Computed values

- Zn2La (space group P6/mmm, #191): DFT (r2SCAN) width of hyperbolic range 0.00 eV, mean interband ε2 from 800 to 2500 nm 36